Computed values

PBEsol on r2SCAN geometries predicts that amorphous Ru$_{50}$Ta$_{50}$ with one Ru atom replaced by Pt (mean value over the sites sampled) (remark: not checked against measurements; a learned potential made the glass; only 2 sites gave a value; sites were chosen for an easy hop of the host's atom) has a binding energy to a neighbouring Ru vacancy (positive if they attract) of 0.20 eV and a barrier to hop into a neighbouring Ru vacancy of 0.81 eV.